DFT results

[r2SCAN] Ir9FeV2 [P4/mmm, No. 123]: abs(m_spin) on Fe (SOC) = 3.33 Bohr magnetons
[r²SCAN+rVV10] PuPa3Rb4S12 [Im-3m, No. 229]: abs(m_spin) on Pu (SOC) = 3.21 Bohr magnetons